DFT results

1. the gas-phase dissociative ionization e⁻ + c-C6H12 → C6H11⁺ (SMILES [CH]1CCCCC1) + H + 2 e⁻, parent molecule: cyclohexane: CCSD(T)//ωB97X-D3(BJ) thermodynamic energy threshold E_thr at 0 K 11.31 eV
2. thermal atomic layer deposition of TaSi2 from TaI5 followed by SiH4 on the Si-terminated TaSi2(10-12) surface, doses: 10 Pa for 2 s then 100 Pa for 10 s, with 5 s purges: a mean-field microkinetic model on optB88-vdW//rev-vdW-DF2 (worse than guessing on published processes) (remark: this model missed its lab check; growth from the precursor alone may be false; saturation is unsure, as dense layers rebuild the surface; etching; that may be false, as this functional puts deposition too far uphill; the amount may depend on the film's assumed reach) net GPC (Si, 300 °C) -0.58 atoms/nm², net GPC (Ta, 300 °C) -0.29 atoms/nm², net GPC (Si, 400 °C) -10 atoms/nm², net GPC (Ta, 400 °C) -5.0 atoms/nm²
3. zinc blende GaAs [F-43m], C-on-Ga substitution, μ_i = μ_i(pure element) for every species: rev-vdW-DF2 with HSE06 band edges (remark: not checked against measurements) formation energy ΔE_f with the Fermi level at the center of the bandgap 4.24 eV, preferred defect charge q with the electron chemical potential at mid-gap 1 e
4. amorphous SiO2 with 4.1 OH groups per square nanometer, reaction O-H* + SiMe3(NEt2) → O-SiMe3* + HNEt2 (first ligand exchange), 1.45 nm² simulation cell: ωB97M-V//r²SCAN+rVV10 with a CCSD(T) cluster correction (remark: not checked against measurements; one patch of a glass that a learned potential made; the reference surface relaxed to a lower form) ΔE_ads before reaction (negative if bound) -1.03 eV, overall reaction energy, from separated reactants to separated products -1.00 eV, energy change from separated reactants to products still adsorbed on the surface -1.61 eV, desorption energy of the volatile product 0.61 eV